Calculated properties

4H-silicon carbide, O_i-Si_C, on the quasi-cubic site of C, net spin 1 μB at charge +3 and 0 μB at charge +2; DD-r2SCAN (remark: one charge is never the lowest (negative U); such values missed their lab check); full width at half maximum of the emission band at 0 K for electron capture at charge +3 0.42 eV